Computed values

Compound; Symmetry; System; Method; Remark; Result
Sn4S6SeTe; P3m1; Ta substituting for Sn (site 4 of 4), 1 in 16; DFT (LDA); -; density of states within about 0.4 eV of the Fermi level 0.195 states/eV per atom
LaSrSi₄; I4̄m2, #119; -; DFT-HSE06; -; density of states within about 0.4 eV of the Fermi level 0.257 states/eV per atom
Al₂PtRh; P4/mmm, #123; -; DFT-PBEsol; -; "density of states within about 0.4 eV of the Fermi level 0.300 states/eV per atom; shear modulus (Hill average) 95.19 GPa; Young's modulus (Hill average) 248.1 GPa; Poisson's ratio (Hill average) 0.303; longitudinal speed of sound in a polycrystal 5.627 km/s; transverse speed of sound in a polycrystal 2.989 km/s"
Zr5TiN6; P-3m1; Hf substituting for Ti, 1 in 4; DFT-PBEsol; -; density of states within about 0.4 eV of the Fermi level 0.330 states/eV per atom
VNbTa₄N₆; P6̄, #174; neutral missing N atom, 36-atom supercell; DFT-r2SCAN; -; "density of states within about 0.4 eV of the Fermi level 0.190 states/eV per atom; spin polarisation near the Fermi level 15.10 %; net spin moment of the cell 1.31 μB; largest spin moment on one atom 0.916 μB"
InPd₂Yb₂; P4/mbm, #127; Cd replacing In, 1-in-6 replacement; DFT-HSE06; doubtful; density of states within about 0.4 eV of the Fermi level 0.380 states/eV per atom
A15 V3Au; Pm-3n; -; OFR2; -; density of states within about 0.4 eV of the Fermi level 1.389 states/eV per atom
Cu₃Ag₂; P4/nmm, #129; Zn replacing Ag (13-fold site), 1-in-16 replacement; r2SCAN+rVV10; -; density of states within about 0.4 eV of the Fermi level 0.282 states/eV per atom
SnPtCa; P31m, #157; -; rev-vdW-DF2; -; density of states within about 0.4 eV of the Fermi level 0.480 states/eV per atom
L12 AlPt₃; -; Ga replacing Al, 1-in-8 replacement; DFT-r2SCAN; -; density of states within about 0.4 eV of the Fermi level 0.583 states/eV per atom
Zn₅Ag₄; I4/mmm, #139; In replacing Zn (next to 4 Ag and 8 Zn), 1-in-15 replacement; DFT-HSE06; -; density of states within about 0.4 eV of the Fermi level 0.209 states/eV per atom
Ga₃InZn₂Mg₁₂; P6̄, #174; -; MS2; -; density of states within about 0.4 eV of the Fermi level 0.386 states/eV per atom